Simulation summary

Formula; Symmetry; Method; Remark; ΔE_mix vs. I4/mmm CsF₂ and I4/mmm RbF₂ [meV per atom]
orthorhombic ordered Cs₀.₅Rb₀.₅F₂; Cmmm; BEEF-vdW; doubtful: it includes the strain energy of another functional's geometry; 6.757